pristine C54-TiSi2(001), reaction [C2H3O2]* + Hf(NMe2)4 → NMe2* + [C2H3O2]Hf(NMe2)3* (Hf(NMe2)4 = tetrakis(dimethylamido)hafnium) at a full inhibitor layer of acetic acid (bound by AcOH → C2H3O2* + H*; 3.2 per nm²), in-plane cell area 1.57 nm²; r²SCAN+rVV10 (remark: not checked against measurements; the slab has a lower form); energy change of reaction from isolated reactants to adsorbed products: -0.38 eV
a-SiO2 (4.1 OH/nm²), reaction O-H* + Ru(chd)(CO)3 → O-Ru(CO)3(chd·H)* (Ru(chd)(CO)3 = tricarbonyl(1,3-cyclohexadiene)ruthenium), in-plane cell area 1.45 nm²; HSE06-D3(BJ)//r²SCAN+rVV10 (remark: not checked against measurements; one patch of a glass that a learned potential made; the slab has a lower form); energy change of reaction from isolated reactants to adsorbed products: -0.61 eV
bare Ru(0001), reaction SiH3(NiPr2) → SiH2(NiPr2)* + H* (SiH3(NiPr2) = (diisopropylamino)silane), 1.01 nm² cell; rev-vdW-DF2//r²SCAN+rVV10 (remark: not checked against measurements; other bonds change too); energy change of reaction from isolated reactants to adsorbed products: -3.67 eV
clean GaAs(001)-c(4×4)β, strained by −3.0% in its plane, reaction 2 As (top layer) → As2(g) + a dimer vacancy (desorption of a group V dimer) at the two atoms of one dimer (bare As and bare As), the dimer is the middle one of its block, 1.20 nm² cell; rev-vdW-DF2//r²SCAN+rVV10 (remark: not checked against measurements; for the first to leave a perfect terrace); net reaction energy to the desorbed, separated products: 4.45 eV
the reaction SiHOC(CH3)(CHC(CH3)(O))* → acac* + SiH* on Mo(111), acac: acetylacetonate; rev-vdW-DF2 (remark: not checked against measurements); reaction energy at infinite separation of the adsorbed species: -0.53 eV
Si(100)-(2×1), with one H on each dimer atom, etch step H(g) → H (on its neighbour Si), with none of the surface's bonds parted (the first reaction of H• near the Si-Si back bond of (*Si)2SiH2; once the site has reacted with 1 H2), 1.18 nm² cell; HSE06-D3(BJ)//r²SCAN+rVV10 (remark: not checked against measurements); ΔE from the separated reactants to the product: -0.65 eV
*CH3CH(CH3)NH → *CH3CH(CH3)N + *H on the Al/Ni-terminated NiAl(110) facet; r²SCAN+rVV10//rev-vdW-DF2 (remark: not checked against measurements); reaction energy at infinite separation of the adsorbed species: -0.32 eV
SiHCH3(ads) → CH3(ads) + SiH(ads) on RhSi(011) with Si termination, MnP structure type, axes b < a < c; r²SCAN+rVV10//rev-vdW-DF2 (remark: not checked against measurements); reaction energy at infinite separation of the adsorbed species: 0.02 eV
the reaction Al(C2H5)Br* → Al(C2H5)* + Br* on Al-terminated Al3Ti(110); RPBE//rev-vdW-DF2 (remark: this method puts whole depositions too far uphill); reaction energy at infinite separation of the adsorbed species: 0.10 eV
H atom transfer from adsorbed CH2 to the Al-terminated Al3Ta(110) surface, leaving CH*; rev-vdW-DF2 (remark: not checked against measurements); reaction energy at infinite separation of the adsorbed species: 0.64 eV
step from cyclo[CCCH2CHCHCCH2CH]* and O* (initial state) to cyclo[CCCH2CHCHCCHCH]* and OH* (final state) on the Rh(111) facet; rev-vdW-DF2 (remark: not checked against measurements); reaction energy at infinite separation of the adsorbed species: 0.00 eV
(100) germanium with a 2×1 dimer reconstruction and every dimer atom singly Br-terminated, etch step (*Ge)GeBr3 → *GeBr + GeBr2(g) (GeBr2 leaving; once the site has reacted with 2 Br2), A_cell = 1.28 nm²; rev-vdW-DF2//r²SCAN+rVV10 (remark: not checked against measurements; includes the strain of a crowded layer; may include the relief of strain in an etched pit; other bonds change too); reaction energy (to the adsorbed products, before desorption): -0.74 eV
reaction Cu(P(CH3)3)(Cp)* → Cu(Cp)* + P(CH3)3* on Al-terminated θ-CuAl2(001); RPBE//rev-vdW-DF2 (remark: this method puts whole depositions too far uphill); reaction energy at infinite separation of the adsorbed species: -0.67 eV
clean Co(0001), reaction Ru(tmm)(CO)3 → Ru(tmm)(CO)2* + CO* (Ru(tmm)(CO)3 = tricarbonyl(trimethylenemethane)ruthenium) at a full inhibitor layer of (dimethylamino)trimethylsilane (bound by SiMe3(NMe2) → SiC5H14N* + ½ H2; 2.0 per nm²), less one molecule per cell,, in-plane cell area 1.47 nm²; r²SCAN+rVV10 (remark: not checked against measurements); energy change of reaction from isolated reactants to adsorbed products: -3.61 eV
*CH2NH2 → *CH2NH + *H on the N/Ti-terminated TiN(100) facet; RPBE//rev-vdW-DF2 (remark: not checked against measurements); reaction energy at infinite separation of the adsorbed species: 0.64 eV
otherwise clean Si(001)-(2×1) with one subsurface Sb atom directly below the reaction site, reaction Cl* + H* → HCl(g) (recombinative desorption) at neighbouring atoms of two dimers in one row (Si-Cl and Si-H), in-plane supercell area 2.36 nm²; rev-vdW-DF2//r²SCAN+rVV10 (remark: not checked against measurements); net reaction energy to the desorbed, separated products: 2.59 eV; ΔEr to the adsorbed product state, prior to desorption: 2.19 eV; ΔE_des of the gaseous product: 0.41 eV
CHNH2(ads) → NH2(ads) + CH(ads) on CoSi2(111) with Si termination; rev-vdW-DF2 (remark: not checked against measurements); reaction energy at infinite separation of the adsorbed species: -0.18 eV
a-Al2O3 (7.2 OH/nm²), reaction O-H* + MoOCl4 → O-MoOCl3* + HCl at a full inhibitor layer of acetylacetone (enol) (bound by Hacac + OH* → C5H7O2* + H2O; 3.6 per nm²), less one molecule per cell,, in-plane cell area 1.11 nm²; optB88-vdW//r²SCAN+rVV10 (remark: not checked against measurements; one patch of a glass that a learned potential made; the slab has a lower form); energy change of reaction from isolated reactants to adsorbed products: -1.10 eV; overall reaction energy, separated reactants to separated products: -0.72 eV
splitting of chemisorbed Ir(CH2CHCHCH2) into a iridium adatom and adsorbed CH2CHCHCH2 on Ir(211); RPBE//rev-vdW-DF2 (remark: this method puts whole depositions too far uphill); reaction energy at infinite separation of the adsorbed species: -0.04 eV
a-HfO2 (6.7 OH/nm²), reaction BuSH → SBu* + H* (by S-H scission; BuSH = butanethiol), in-plane cell area 1.19 nm²; HSE06-D3(BJ)//r²SCAN+rVV10 (remark: not checked against measurements; one patch of a glass that a learned potential made; the product is barely a minimum); energy change of reaction from isolated reactants to adsorbed products: -0.99 eV
Si2N2O (amorphous), reaction Si-N + NH3 → Si-NH2 + H-N of one molecule with one Si-N bond, a single 1.69 Å bond taken as typical, Si under attack has 1 Si–O and 3 Si–N bonds, leaving N bridges 3 Si with angles of 90° and 156° to the attacked bond; PBE0-D3(BJ) on r²SCAN+rVV10 geometries (remark: the same calculation in r2SCAN+rVV10 missed its lab check on reaction energies; a learned potential made the glass; other bonds change too; the attacked bond doesn't fully break); ΔEr with respect to the isolated gas molecule and the empty glass host (exothermic if < 0): 1.43 eV
reaction Hf(N(CH3)2)2* → Hf(N(CH3)2)* + N(CH3)2* on Si-terminated HfSi(210) (axes b < c < a); rev-vdW-DF2 (remark: this method puts whole depositions too far uphill); reaction energy at infinite separation of the adsorbed species: 1.06 eV
cleavage of surface-bound AlO into adsorbed Al and O atoms on the Al-terminated (100) facet of RuAl; optB88-vdW//rev-vdW-DF2 (remark: this method puts whole depositions too far uphill); reaction energy at infinite separation of the adsorbed species: 0.85 eV
CH2NH* → CH2* + NH* on Si-terminated IrSi(011) (lattice parameters b < a < c); rev-vdW-DF2 (remark: not checked against measurements); reaction energy at infinite separation of the adsorbed species: 0.50 eV
TaN(10-11) surface reaction Ta(CH3)(NH3)Cl2* → Ta(CH3)(NH2)Cl2* + H* (ε phase, N-terminated slab); r²SCAN+rVV10//rev-vdW-DF2 (remark: this method puts whole depositions too far uphill); reaction energy at infinite separation of the adsorbed species: -1.52 eV
the reaction Al(Cp)* → Al* + (Cp)* on Al/Ir-terminated IrAl(110); r²SCAN+rVV10//rev-vdW-DF2 (remark: this method puts whole depositions too far uphill); reaction energy at infinite separation of the adsorbed species: 0.56 eV
hydrogenated amorphous silicon carbon nitride (SiCN:H) with 39 at.% H (model composition Si36N22C28H54), reaction Si-N + HF → Si-F + H-N of one molecule with one Si-N bond, for one typical Si–N bond of length 1.77 Å, Si bound to 1 N and 3 C, departing N bound to 3 Si, Si–N–Si angles of 113° and 119° to this bond; r²SCAN+rVV10 (remark: this method missed its lab check on reaction energies; the glass is a bond-switching model); ΔEr with respect to the isolated gas molecule and the empty glass host (exothermic if < 0): -0.08 eV
the reaction CuH* + H* → Cu* + H2* on Cu(111); r²SCAN+rVV10//rev-vdW-DF2 (remark: this method puts whole depositions too far uphill); reaction energy at infinite separation of the adsorbed species: 0.46 eV
the reaction BO* → B* + O* on Si-terminated tetragonal MoSi2(112); optB88-vdW//rev-vdW-DF2 (remark: not checked against measurements; the surface itself rearranges; an adsorbed atom has sunk below the surface); reaction energy at infinite separation of the adsorbed species: 0.12 eV